Computed values

With HSE06 hybrid DFT, we obtain for HgCdZn6Se8 (P-42m) a ρ_calc of 5.646 g cm⁻³, a mean nearest-neighbor separation of 2.501 Å, a unit-cell parameter a of 5.815 Å, a lattice parameter c of 11.63 Å and an average distance from the Hg site to its 4 nearest neighbors of 2.639 Å.

Calculations on GaAlSe2 (Pnma) with r2SCAN meta-GGA yield a ρ_calc of 4.290 g cm⁻³, a mean nearest-neighbor separation of 2.496 Å, a unit-cell parameter a of 6.364 Å, a b lattice parameter of 3.875 Å, a lattice parameter c of 15.99 Å and an average distance from the Se site to its first coordination shell of 2.532 Å.

With r2SCAN meta-GGA, we obtain for In6P3BiSb2 (P3m1) a ρ_calc of 5.548 g cm⁻³, a mean nearest-neighbor separation of 2.641 Å, a unit-cell parameter a of 4.421 Å, a lattice parameter c of 21.83 Å and an average distance from the Bi site to its 4 nearest neighbors of 2.849 Å.

Calculations on V2Ta3 (R-3m) with r2SCAN meta-GGA yield a ρ_calc of 13.21 g cm⁻³, a mean nearest-neighbor separation of 2.692 Å, a unit-cell parameter a of 4.514 Å, a lattice parameter c of 13.78 Å and an average distance from the Ta site to its 8 nearest neighbors of 2.788 Å.

Calculations on In5Ga2N3As4 (R3m) with r2SCAN meta-GGA yield a ρ_calc of 5.931 g cm⁻³, a mean nearest-neighbor separation of 2.279 Å, a unit-cell parameter a of 3.873 Å, a lattice parameter c of 68.22 Å and an average distance from the N site to its 4 nearest neighbors of 2.249 Å.

With r2SCAN meta-GGA, we obtain for Zn3HgPb2Te6 (P3m1) a ρ_calc of 6.256 g cm⁻³, a mean nearest-neighbor separation of 2.786 Å, a unit-cell parameter a of 4.447 Å, a lattice parameter c of 24.44 Å and an average distance from the Pb site to its 4 nearest neighbors of 3.136 Å.

Calculations on BiSnLi (R-3m) with r2SCAN meta-GGA yield a ρ_calc of 6.658 g cm⁻³, a mean nearest-neighbor separation of 2.931 Å, a unit-cell parameter a of 4.609 Å, a lattice parameter c of 27.22 Å and an average distance from the Bi site to its 7 nearest neighbors of 2.960 Å.

Calculations on Au3Hg2 (I4/mmm) with r2SCAN meta-GGA yield a ρ_calc of 17.22 g cm⁻³, a mean nearest-neighbor separation of 2.959 Å, a unit-cell parameter a of 3.049 Å and an average distance from the Hg site to its 12 nearest neighbors of 3.017 Å.